At the DFT-PBEsol level, Sr$_{2}$Ag$_{2}$ZrS$_{5}$ (C2/m, no. 12) shows an incompressibility of 71 GPa. According to PET-OMAD-S (machine-learned potential), Ti15In6BiAs2 (Fmmm) has an incompressibility of 110 GPa. According to DFT-PBEsol, CsHg2TlTeSe3 (P1) has an incompressibility of 14 GPa. At the PET-MAD-S 1.6 (machine-learned potential) level, BeZnGe$_{2}$As$_{4}$ (C2, no. 5) shows an incompressibility of 68 GPa.